Calculated properties

When Al2 As3 Ga2 Sb1 (Pmm2) is calculated with rSCAN (remark: doubtful: it includes the strain energy of another functional's geometry), the excess enthalpy over a mechanical mixture of Pmm2 Al4As3Sb and Pmm2 Ga4As3Sb is 2.789 meV/atom.